InAl3N4 in Cm
functional: r²SCANh
calculated band gap: 3.50 eV

CeO₈Sr₆ in Fm-3m
functional: HSE06
calculated band gap: 4.70 eV